First-principles data

Calculations on Hg7In2Te10 (space group P-4m2) with PBE yield a magnetic moment per atom of 0.00 μ_B/atom.